1. K2PtTe2 (Immm): an optimally tuned hybrid with spin-orbit coupling computed bandgap energy 1.85 eV
2. CoCs2O3 (Cmce): HSE06 computed bandgap energy 3.05 eV
3. GeMg7O64Zn56 (Cm): r²SCAN computed bandgap energy 0.00 eV
4. lead-tin yellow type I (Pb2SnO4) (P42/mbc): HSE06 computed bandgap energy 3.24 eV